DFT-LDA run on B2 TiRu, +1.6% (110) biaxial strain, out-of-plane dimension fixed finished: D(E) averaged from about 0.2 eV below to about 0.2 eV above EF = 0.278 states/eV per atom, average Fermi velocity = 6.369 10⁵ m/s
rev-vdW-DF2 run on Pb₂SiC in P-6m2, No. 187 finished: D(E) averaged from about 0.2 eV below to about 0.2 eV above EF = 0.773 states/eV per atom, average Fermi velocity = 3.897 10⁵ m/s
revPBE run on RhCuAl₂ in P2/m, No. 10 finished: D(E) averaged from about 0.2 eV below to about 0.2 eV above EF = 0.336 states/eV per atom, average Fermi velocity = 6.951 10⁵ m/s
LDA (VWN) run on HfZrN2 in C2/m, +3.6% shear strain between [100] and [010] finished: D(E) averaged from about 0.2 eV below to about 0.2 eV above EF = 0.250 states/eV per atom
r2SCAN meta-GGA run on TiPtSiGe in Pmn2₁, No. 31, uniaxial [100] strain of +1% (remark: doubtful: the average over energy may be far from the value at the Fermi level itself, and can even change the other way) finished: D(E) averaged from about 0.2 eV below to about 0.2 eV above EF = 0.355 states/eV per atom
optB88-vdW run on CoZr3Ni2Si3 in P3m1 finished: D(E) averaged from about 0.2 eV below to about 0.2 eV above EF = 0.561 states/eV per atom
DFT (PBE) run on Hf₂Ti₂NbN₅ in R3m, No. 160, +1% (0001) biaxial strain finished: D(E) averaged from about 0.2 eV below to about 0.2 eV above EF = 0.375 states/eV per atom, E_strain = 2.853 meV per atom, mean in-plane stress σ∥ (positive = tensile) = 4.391 GPa
LDA+SOC run on WMo₂ in P-3m1, No. 164, +1% (0001) biaxial strain, out-of-plane dimension fixed finished: D(E) averaged from about 0.2 eV below to about 0.2 eV above EF = 0.586 states/eV per atom, average Fermi velocity = 7.089 10⁵ m/s
DFT (PBE) run on D023 HfAl₃ in I4/mmm, No. 139, uniaxial [001] strain of -1% finished: D(E) averaged from about 0.2 eV below to about 0.2 eV above EF = 0.286 states/eV per atom
RPBE run on ZrCo₂NiGe₄ in Pm, No. 6, cell parameters taken from ZrPt₂NiGe₄ finished: D(E) averaged from about 0.2 eV below to about 0.2 eV above EF = 0.604 states/eV per atom
DFT (PBE) run on Ga5N2P2As in R3m, +1% uniaxial strain along [0001] finished: D(E) averaged from about 0.2 eV below to about 0.2 eV above EF = 0.061 states/eV per atom, E_strain = 0.897 meV per atom, uniaxial tensile stress (negative in compression) = 1.725 GPa
DFT (PBE) run on CdCuO₂ in R3m, No. 160 finished: D(E) averaged from about 0.2 eV below to about 0.2 eV above EF = 0.795 states/eV per atom, average Fermi velocity = 1.810 10⁵ m/s, largest local magnetic moment (spin contribution) = 0.331 μ_B